DFT results

According to PBEsol ΔSCF on r²SCAN+rVV10 geometries, a Cl atom (in ClOV; bonded to V) of the adsorbed product of the step O-H* + O-VOCl2* → (O)2VOCl* + HCl (earlier: VOCl3 binds at O-H and loses Cl as HCl) on amorphous SiO2 with 4.1 OH per nm² (coverage 0.69 per nm²) (remark: not checked against measurements; one small patch, and a learned potential made the glass; the surface is metastable, as it has a lower form; the product may have lower forms) has a Cl 2p3/2 core-level shift (CLS) from the line of Cl bound to V in gas-phase VOCl3 of -0.76 eV.
At the PBEsol ΔSCF on r²SCAN+rVV10 geometries level, a Cl atom (in Cl3Ge; bonded to Ge; one of 3 alike) of reacted GeCl4 (split into Cl3Ge (on O) and Cl (on Hf)) on amorphous HfO2 with a surface OH density of 6.7 nm⁻² (coverage 0.84 per nm²) (remark: not checked against measurements; one small patch, and a learned potential made the glass; other products may be lower) shows a Cl 2p3/2 core-level shift (CLS) from the line of Cl bound to Ge in gas-phase GeCl4 of -1.88 eV.
At the PBEsol ΔSCF on r²SCAN+rVV10 geometries level, a Cl atom (in ClH2Si; bonded to Si) of reacted SiH2Cl2 (split into ClH2Si (on Ge) and Cl (on Si)) on clean, dimerized Si0.5Ge0.5(100) with p(2x2) dimer buckling (coverage 0.82 per nm²) (remark: not checked against measurements; one random arrangement of the alloy; other products may be lower) shows a Cl 2p3/2 core-level shift (CLS) from the line of Cl bound to Si in gas-phase SiH2Cl2 of -1.98 eV.
According to r²SCAN ΔSCF on r²SCAN+rVV10 geometries, a Cl atom (in Cl3Zr; bonded to Zr, and to Al of the surface) of reacted ZrCl4 (split into Cl3Zr (on Al and O) and Cl (on Al)) on pristine am-Al2O3 surface (coverage 0.90 per nm²) (remark: not checked against measurements; one small patch, and a learned potential made the glass; other products may be lower) has a Cl 2p3/2 core-level shift (CLS) from the line of Cl bound to Zr in gas-phase ZrCl4 of 0.06 eV, an initial-state component of the Cl 2p3/2 binding energy shift with respect to Cl bound to Zr in gaseous ZrCl4 of 0.70 eV and a final-state contribution to the Cl 2p3/2 core-level shift relative to Cl bonded to Zr in gas-phase ZrCl4 of -0.64 eV.